DFT results

rev-vdW-DF2//r2SCAN+rVV10 predicts that aniline adsorbed on bare MgO(100) (0.71 intact molecules per nm²) has an adsorbate binding energy E_b (more negative = stronger binding) of -0.76 eV.

ωB97M-V//r2SCAN+rVV10 gives TiI4 on α-quartz SiO2(0001) with 9.7 geminal silanols per nm² (0.70 intact molecules per nm²) (remark: the same calculation in r2SCAN+rVV10 missed its lab check) an adsorbate binding energy E_b (more negative = stronger binding) of -0.77 eV.

r2SCAN+rVV10 gives SiHCl3 adsorbed on bare Si0.5Ge0.5(100), with buckled dimers (p(2×2)) (coverage 0.82 per nm², intact) (remark: this method missed its lab check; one random arrangement of the alloy; at best metastable, as a reacted form is lower in r2SCAN+rVV10) an adsorbate binding energy E_b (more negative = stronger binding) of -0.45 eV.

rev-vdW-DF2 predicts that SiCl2I2 on the Si-terminated (111) surface of NiSi2 (remark: this method missed its lab check) has an adsorption energy ΔE_ads (exothermic negative) of -0.60 eV and a reaction energy of formation from gaseous HCl, SiH4, HI and H2 of -3.46 eV.

optB88-vdW//rev-vdW-DF2 gives the SiH3CH3/HfSi(210) adsorption system (Si-terminated surface, crystal axes chosen so that b < c < a) (remark: the same calculation in rev-vdW-DF2 missed its lab check) an adsorption energy ΔE_ads (exothermic negative) of -1.20 eV and a formation energy E_f with respect to gaseous CH4, SiH4 and H2 of -0.96 eV.

HSE06-D3//r2SCAN+rVV10 gives SiH3(NMe2) adsorbed on bare wurtzite ZnO(10-10) (0.75 intact molecules per nm²) (remark: not checked against measurements; at best metastable, as a reacted form is lower in r2SCAN+rVV10) an adsorbate binding energy E_b (more negative = stronger binding) of -1.58 eV.

rev-vdW-DF2//r2SCAN+rVV10 predicts that MoF6/m-WO3(001) (clean surface) (0.92 intact molecules per nm²) (remark: not checked against measurements) has an adsorbate binding energy E_b (more negative = stronger binding) of -0.46 eV.

optB88-vdW//rev-vdW-DF2 gives SiH3Cl on the Si-terminated (10-12) surface of TaSi2 (remark: the same calculation in rev-vdW-DF2 missed its lab check) an adsorption energy ΔE_ads (exothermic negative) of -0.81 eV and a formation energy E_f with respect to gaseous SiH4, HCl and H2 of -1.59 eV.